formula & system & functional & remark & transition-state energy relative to that on the clean surface, both referenced to the gas phase [eV] \\
\hline
surface reaction Ru(CO)$_{4}$_ads → Ru(CO)$_{3}$_ads + CO_ads on Ru(0001) with an O precoverage of 7.9 × 10¹⁴ atoms/cm² & 1.02 nm² cell & optB88-vdW//rev-vdW-DF2 & the same calculation in rev-vdW-DF2 missed its lab check on clean surfaces' barriers; the clean surface's value is doubtful & 1.32 \\
the reaction Ir(MeCp)(chd)* → Ir(cyclo[CH2CHCHCHCHCH])(MeCp)* + H* on Ir(111) precovered with 1.2 (MeCp) per nm² & 1.61 nm² cell, chd: 1,3-cyclohexadiene & RPBE//rev-vdW-DF2 & it binds differently on the clean surface & 0.83 \\
reaction Mo((CH3)3CN)2Cl2* → Mo(CH3C(CH2)(CH3)N)((CH3)3CN)Cl2* + H* on Mo(110) precovered with 6.8 N per nm² & 1.75 nm² cell & r2SCAN+rVV10//rev-vdW-DF2 & the same calculation in rev-vdW-DF2 missed its lab check on clean surfaces' barriers; the surface itself rearranges; the layer rearranges into a higher form than its reference, and a lower one may exist; the clean surface's cell may differ in width & 2.70 \\
H$_{2}$* → 2 H* on EtCp/Rh(111) at 2.5 EtCp nm⁻² & 1.57 nm² cell & RPBE//rev-vdW-DF2 & it binds differently on the clean surface; the clean surface's cell may differ in width & 0.50 \\
the reaction Al(CH3)2Cl* → Al(CH3)Cl* + CH3* on Al-terminated θ-CuAl2(001) precovered with 6.8 CH3 per nm² & 1.46 nm² cell & optB88-vdW//rev-vdW-DF2 & the same calculation in rev-vdW-DF2 missed its lab check on clean surfaces' barriers; the surface itself rearranges; the layer rearranges into a higher form than its reference, and a lower one may exist; it binds differently on the clean surface & 1.73 \\
reaction AlH3(N(CH3)3)* → AlH2(N(CH3)3)* + H* on Al/Ni-terminated NiAl(110) precovered with 1.2 acac per nm² & 1.64 nm² cell, acac: acetylacetonate & RPBE//rev-vdW-DF2 & the clean surface's cell may differ in width & 0.23 \\
reaction SiI* + H* → HI* + Si* on Si-terminated tetragonal MoSi2(112) precovered with 7.3 Si per nm² & 1.24 nm² cell & RPBE//rev-vdW-DF2 & the search may have missed a lower arrangement of the layer; only an estimate, as no saddle converged; the clean surface's value is doubtful & 1.72 \\
reaction SiH3N(CH3)2* → N(CH3)2* + SiH3* on Si-terminated IrSi(011) (axes b < a < c) precovered with 3.8 PF3 per nm² & 1.57 nm² cell & RPBE//rev-vdW-DF2 & only an estimate, as no saddle converged; the clean surface's value is doubtful; it binds differently on the clean surface & 2.19 \\
reaction Sc(cyclo[CCHCHCHCH])* → Sc* + cyclo[CCHCHCHCH]* on Al/Sc-terminated Al3Sc(111) precovered with 10.3 N per nm² & 1.16 nm² cell & rev-vdW-DF2 & this method missed its lab check on clean surfaces' barriers; the barrier may be far too high, as the path may not begin at the reactant's lowest pose; the saddle has no imaginary mode on a rigid slab; the surface itself rearranges; the layer rearranges into a higher form than its reference, and a lower one may exist; may include a further rebuilding of the surface & -2.32 \\
CHCC(ads) → CH(ads) + C2(ads) on CoSi$_{2}$(111) (Si termination, O precoverage 8.1 nm⁻²) & 1.12 nm² cell & r2SCAN+rVV10//rev-vdW-DF2 & the same calculation in rev-vdW-DF2 missed its lab check on clean surfaces' barriers; the layer has a lower arrangement that the search missed; the barrier may be too high, as the path starts above the reactants' lowest state; the surface itself rearranges; counts from the reactant's rearranged layer; the top may be too high, as its layer is in a higher form than the reactant's; the search may have missed a lower arrangement of the layer; may include a further rebuilding of the surface & -0.87 \\
the reaction SiH3N(CH3)2* → SiH2N(CH3)2* + H* on Co/Si-terminated CoSi(100) precovered with 1.3 iPr-amd per nm² & 1.56 nm² cell, iPr-amd: N,N'-diisopropylacetamidinate & r2SCAN+rVV10//rev-vdW-DF2 & the same calculation in rev-vdW-DF2 missed its lab check on clean surfaces' barriers; the slab's lower magnetic state isn't used; the clean surface's cell may differ in width & 0.89 \\